First-principles data

Compound; Symmetry; Case; Functional; Result
tetragonal InCsS2; I-4m2; -; GGA-PBEsol; lowest q = 0 optical phonon frequency ν_opt (minus sign if imaginary) 58.93 cm^-1
SrCaNI; P-3m1; -0.5% biaxial strain in the (0001) plane; GGA-PBEsol; "lowest q = 0 optical phonon frequency ν_opt (minus sign if imaginary) 49.01 cm^-1; mean electronic dielectric constant ε_∞ 5.825; zero-frequency electronic refractive index (directional average) 2.414; n_e − n_o 0.012"